Computed values

| crystal | space group | functional | remark | mixing enthalpy with respect to Pc HfZrSe$_4$ and Pc HfSnSe$_4$ [meV/atom] |
|---|---|---|---|---|
| Hf$_2$ZrSnSe$_8$ | #1 | DFT (PBE) | doubtful: the cell and its end members may not have kept one structure | 9.685 |